DFT results

formula; symmetry; method; calculated E_gap [eV]
monoclinic KSeO2F; P2_1/m; HSE06 hybrid DFT; 4.88
hexagonal Ac(OH)3; P6_3/m; r2SCAN meta-GGA; 3.98